DFT results

Q: What does r²SCAN+rVV10 give for the reaction Cl* + H* → HCl(g) (recombinative desorption) at two top atoms that face each other across a trough (Al-Cl and N-H) on (10-10)-oriented AlN surface, otherwise free of adsorbates (1.23 nm² cell) (remark: its k-points omit Γ, so the gap may be too wide)?
A: The highest occupied level of the slab (before the step, relative to vacuum) is -5.84 eV, the lowest unoccupied level of the slab (before the step, relative to vacuum) is -2.94 eV, the highest occupied level of the slab (after the step, with any gaseous product gone, relative to vacuum) is -5.83 eV and the lowest unoccupied level of the slab (after the step, with any gaseous product gone, relative to vacuum) is -2.42 eV.